First-principles data

NaMnSb in P4/nmm, No. 129 | r2SCAN+rVV10 | volume per atom: 24 Å³ per atom
V₄Co₂Ni₃Si₃ in C2, No. 5 | r²SCAN | volume per atom: 12 Å³ per atom